compound; symmetry; case; method; result
AlN; P63mc; ordered alloy with B on 1 of 6 Al sites, wurtzite structure, neutral Al5BN6 cell of symmetry P31m, in shear on (10-10) along [-12-10], other stresses relaxed; r2SCAN; "distance between the B-N neighbours that the load stretches most (at 17.5% shear strain) 1.791 Å; distance between the B-N neighbours that the load stretches most (at 19.2% shear strain) 1.852 Å; distance between the B-N neighbours that the load stretches most (at 20.1% shear strain) 1.897 Å"
BN; P63/mmc; layered hexagonal structure, in tension along [0001], other stresses relaxed; r2SCAN+rVV10; "distance between the B-N neighbours that the load stretches most (at 0% tensile strain) 1.443 Å; distance between the B-N neighbours that the load stretches most (at 1% tensile strain) 1.443 Å; distance between the B-N neighbours that the load stretches most (at 2.5% tensile strain) 1.443 Å; distance between the B-N neighbours that the load stretches most (at 5% tensile strain) 1.443 Å; distance between the B-N neighbours that the load stretches most (at 7.5% tensile strain) 1.443 Å; distance between the B-N neighbours that the load stretches most (at 10% tensile strain) 1.443 Å"